{"formula": "1:2 ordered perovskite barium magnesium niobium oxide", "case": "(0001) face, top layer half a plane of Mg, then BaO3, from the bulk band edges", "xc": "HSE06", "conduction band minimum below the vacuum level [eV]": 0.52}
{"formula": "BaNi4O8", "sg": "R-3m", "case": "(0001) face, top layer half a plane of Ba, then 4 O, from the bulk band edges", "xc": "r²SCAN", "conduction band minimum below the vacuum level [eV]": 1.87}
{"formula": "Ba8In8O19", "sg": "Cm", "case": "(010) face, top layer 3 Ba, then 4 O, from the bulk band edges", "xc": "r²SCAN", "conduction band minimum below the vacuum level [eV]": 0.71}
{"formula": "Sr2PbO4", "sg": "Pbam", "case": "(010) surface, ending in O over Pb, from the bulk band edges", "xc": "r²SCAN", "conduction band minimum below the vacuum level [eV]": 4.79}
{"formula": "Cd2SnAs4", "sg": "Pnma", "case": "(100) face, top layer As, then Cd2SnAs, from the bulk band edges", "xc": "HSE06", "conduction band minimum below the vacuum level [eV]": 4.26}
{"formula": "Zn2Fe3RhO8", "sg": "R-3m", "case": "(01-12) face, top layer half a plane of Zn, then 2 O, from the bulk band edges", "xc": "HSE06", "conduction band minimum below the vacuum level [eV]": 3.62}
{"formula": "MgZnSnF6", "sg": "P312", "case": "(10-11) surface, ending in F over F and Zn, from the bulk band edges", "xc": "HSE06", "conduction band minimum below the vacuum level [eV]": 2.41}
{"formula": "Rb6HgSe4", "sg": "P63mc", "case": "(10-10) surface, ending in Rb over 2 Rb, from the bulk band edges", "xc": "r2SCAN+rVV10", "conduction band minimum below the vacuum level [eV]": 1.35}
{"formula": "Cs4MnAs2S8", "sg": "P-1", "case": "(001) face, top layer Cs, then MnS, from the bulk band edges", "xc": "r2SCAN+rVV10", "conduction band minimum below the vacuum level [eV]": 2.06}
{"formula": "borcarite Ca4Mg[B4O6(OH)6](CO3)2", "case": "(110) face, top layer O, then H, from the bulk band edges", "xc": "HSE06", "conduction band minimum below the vacuum level [eV]": 0.23}
{"formula": "yttrium digermanate (Y2Ge2O7)", "sg": "P4_32_12", "case": "(100) face, top layer O (out of YGeO2), then half a plane of O, half a plane of O, YGeO (out of YGeO2) and Y, from the bulk band edges", "xc": "r²SCAN", "conduction band minimum below the vacuum level [eV]": 3.24}
{"formula": "beta-RbMnCl3·2H2O", "case": "(021) face, top layer ClH, then RbMnClH2O2, from the bulk band edges", "xc": "HSE06", "conduction band minimum below the vacuum level [eV]": 1.55}
{"formula": "scheelite-type zirconium(IV) silicate", "case": "(001) face, top layer 2 O, then ZrSi, from the bulk band edges", "xc": "HSE06", "conduction band minimum below the vacuum level [eV]": 2.75}
{"formula": "BiAsN", "sg": "Cm", "case": "(001) face, top layer N, then N, Bi and As, from the bulk band edges", "xc": "r2SCAN+rVV10", "conduction band minimum below the vacuum level [eV]": 3.27}
{"formula": "Ni2FeO2(BO3)", "sg": "Pbam", "case": "(111) surface, ending in FeO (out of FeO2B) over O, OB (out of FeO2B) and Ni2O4, from the bulk band edges", "xc": "r2SCAN+U", "conduction band minimum below the vacuum level [eV]": 3.82}
{"formula": "BaLaAuTe3", "sg": "Cmcm", "case": "(010) surface, ending in Ba over 2 Te, from the bulk band edges", "xc": "r2SCAN+rVV10", "conduction band minimum below the vacuum level [eV]": 2.00}